Simulation summary

Ni(cyclo[C(CHCH3)CHCHCHCH])(EtCp) adsorbed on Al-terminated Ni2Al3(10-11) was studied in RPBE//rev-vdW-DF2 (remark: the same calculation in rev-vdW-DF2 missed its lab check; some starts fell apart, so it may be short-lived), where its formation energy relative to Ni(s), CH$_4$(g) and H$_2$(g) equals 14.86 eV.
The V$_{\mathrm{Ti}}$ defect in rutile (titanium(IV) oxide) (μ$_{tot}$(q = -3) = 1 μB, μ$_{tot}$(q = -4) = 0 μB) was studied in DD-r²SCAN (remark: one charge is never the lowest (negative U); depends on the cell's size; such values missed their lab check), where its effective phonon frequency ħΩ for charge state -3 in the -3/-4 configuration coordinate diagram equals 34 meV, its ΔE$_{rel}$ at q = -4, initial geometry q = -3 equals 1.57 eV, its S (q = -4, from the q = -3 geometry) equals 36, its effective phonon frequency ħΩ for charge state -4 in the -3/-4 configuration coordinate diagram equals 39 meV and its PL FWHM (0 K, electron capture, initial charge -3) equals 0.61 eV.